Simulation summary

Task: estimate the HSE06 result for an yttrium dopant on a hafnium site neighboring a tin dopant on a hafnium site in monoclinic HfO2 (charge 0, spin 1/2, about C1 symmetry, nucleus: O with 3 Hf at 2.16 to 2.20 Å and 1 O at 2.23 Å, with the most spin).
Answer: ¹⁷O principal hyperfine coupling constant (smallest in magnitude) 37.8 MHz, ¹⁷O A-tensor eigenvalue of intermediate magnitude 38.4 MHz, ¹⁷O A-tensor eigenvalue of largest magnitude -248 MHz and core-polarization contribution to the ¹⁷O isotropic hyperfine coupling constant 81.6 MHz

Q: What does HSE06 give for Rh on Hf's site in HfZrO4 (space group Pc) (polar orthorhombic phase, Hf and Zr in alternate (001) planes, charge +1, spin 1, about C1 symmetry, nucleus: O with 1 Rh at 1.96 Å and 2 Zr at 2.06 to 2.21 Å, 1.96 Å from the atom with the most spin)?
A: The ¹⁷O principal hyperfine coupling constant (smallest in magnitude) is -0.32 MHz, the ¹⁷O A-tensor eigenvalue of intermediate magnitude is -2.37 MHz, the ¹⁷O A-tensor eigenvalue of largest magnitude is -15.9 MHz and the core-polarization contribution to the ¹⁷O isotropic hyperfine coupling constant is 2.59 MHz.

Q: What does HSE06 give for a zirconium dopant on a lanthanum site neighboring a silicon dopant on a lanthanum site in A-La2O3 (charge +1, spin 1/2, about Cs symmetry, nucleus: O with 5 La at 2.45 to 2.89 Å, 3.31 Å from the atom with the most spin, mean of 2 alike) (remark: this charge is never the stable one)?
A: The ¹⁷O principal hyperfine coupling constant (smallest in magnitude) is -5.56 MHz, the ¹⁷O A-tensor eigenvalue of intermediate magnitude is -5.63 MHz, the ¹⁷O A-tensor eigenvalue of largest magnitude is -9.42 MHz and the core-polarization contribution to the ¹⁷O isotropic hyperfine coupling constant is 0.90 MHz.

Q: What does HSE06 give for an osmium dopant on an aluminum site in alpha-Al2O3 (space group R-3c, no. 167) (charge +2, spin 3/2, about C3 symmetry, nucleus: O with 3 Al at 1.92 to 2.11 Å and 1 Os at 1.96 Å, 1.96 Å from the atom with the most spin, mean of 3 alike)?
A: The ¹⁷O principal hyperfine coupling constant (smallest in magnitude) is -2.55 MHz, the ¹⁷O A-tensor eigenvalue of intermediate magnitude is 3.63 MHz, the ¹⁷O A-tensor eigenvalue of largest magnitude is -7.39 MHz and the core-polarization contribution to the ¹⁷O isotropic hyperfine coupling constant is 3.12 MHz.

Task: estimate the HSE06 result for vanadium (V, which isn't a vacancy) on Zr's site in monoclinic ZrO2 (space group P21/c) (charge 0, spin 1/2, about C1 symmetry, nucleus: O with 3 Zr at 2.14 to 2.34 Å and 1 V at 2.23 Å, 2.23 Å from the atom with the most spin).
Answer: ¹⁷O principal hyperfine coupling constant (smallest in magnitude) -1.02 MHz, ¹⁷O A-tensor eigenvalue of intermediate magnitude 3.48 MHz, ¹⁷O A-tensor eigenvalue of largest magnitude 5.71 MHz and core-polarization contribution to the ¹⁷O isotropic hyperfine coupling constant -0.46 MHz